Calculated properties

## Si(100)-(2×1) with one OH and one H coadsorbed on each dimer in a non-alternating arrangement along the row, Si atom (in a molecule with no bond to the surface; bonded to O and 3 C) of intact adsorbed SiMe3(OMe), at a coverage of 0.85/nm²
r2SCAN+rVV10 results
remark: the surface is metastable, as it has a lower form
Si–O bond length: 1.69 Å
d_min(Si–C): 1.85 Å
longest Si–C bond: 1.86 Å
vertical position with respect to the top non-H surface atom prior to adsorption: 2.8 Å